At the transition-state theory on rev-vdW-DF2//r2SCAN+rVV10 level, MoF6 adsorbed on a full inhibitor layer of butanethiol (bound by BuSH → C4H9S* + ½ H2; 6.1 per nm²) on clean W(110) surface (1.48 nm² cell) (remark: not checked against measurements; each molecule is taken to wait as the bound ion; the adsorbed precursor is ionized, so this holds only at about one per cell; with estimated vibrations) shows a molecular desorption activation energy from the local Arrhenius slope at 400 °C of 1.20 eV, a common logarithm of k_des in s⁻¹ for the molecularly adsorbed species leaving intact at 250 °C of 3.8, a common logarithm of k_des in s⁻¹ for the molecularly adsorbed species leaving intact at 400 °C of 6.4 and a common logarithm of k_des in s⁻¹ for the molecularly adsorbed species leaving intact at 550 °C of 8.0. According to optB88-vdW//r2SCAN+rVV10, tricarbonyl(trimethylenemethane)ruthenium adsorbed on a full inhibitor layer of (3-aminopropyl)triethoxysilane (bound by APTES + H* → SiC7H18NO2* + C2H6O; 0.7 per nm²) on methylated amorphous SiO₂ as a model for SiOCH, with 2.8 Si–CH₃ nm⁻² and 1.4 OH nm⁻² (1.45 nm² cell) (remark: not checked against measurements; one patch of a glass that a learned potential made; the slab may have a lower form) has a molecular adsorption energy (negative if bound) of -0.88 eV.